DFT results

Task: estimate the HSE06+D3(BJ) result for a two-dimensional structure of WMo$_{4}$S$_{5}$Se$_{5}$ (Cm) (2L) (remark: doubtful).
Answer: E$_{vac}$ − E$_{VBM}$ 5.82 eV

Q: What does DD-r2SCANH give for RbKNaLiTe$_{2}$ (Pmm2)?
A: The computed electronic band gap is 3.81 eV.

Task: estimate the HSE06 hybrid DFT result for a neutral Rh vacancy (VRh) in Sc$_{3}$RhAu$_{2}$ (P4/mmm) (relative to the pure elements, supercell of 24 atoms) (remark: doubtful: it includes the strain energy of another functional's geometry).
Answer: ΔE$_{f}$ 3.01 eV

Task: estimate the HSE06+D3(BJ) result for TiSe$_{5}$ (Cmcm) (remark: doubtful: the k-points may have missed a band edge, or a crossing of bands).
Answer: computed E$_{gap}$ (HOMO-LUMO) 0.075 eV

Q: What does GGA-PBEsol give for W$_{2}$Mo$_{8}$AlNi (P$\bar{1}$)?
A: The volume is 15.0 Å³ per atom.

Q: What does r2SCAN+SOC give for a Si atom occupying an Al lattice site (SiAl) (next to 3 Al, 3 Co, 3 Cu and 2 Ir) in IrCo$_{2}$Cu$_{2}$Al$_{5}$ (C2/m) (on 1 of 15 sublattice sites)?
A: The near-Fermi-level density of states (DOS, window half-width ≈ 0.4 eV) is 0.426 states/eV per atom.

Q: What does HSE06 hybrid DFT give for La$_{3}$Ga$_{2}$Ge$_{4}$ (110) (C2/m) (12.0 Å slab)?
A: The work function φ is 3.50 eV.

Q: What does r2SCAN+rVV10 give for a Zn atom occupying a Co lattice site (ZnCo) in CoPt$_{3}$ (Pm$\bar{3}$m) (on 1 of 8 sublattice sites) (remark: doubtful)?
A: The energy of substitution is -0.88 eV.